[r2SCAN] Hf3 Pd1 Sb7 in Pmm2: net spin moment = 0.0 μB per atom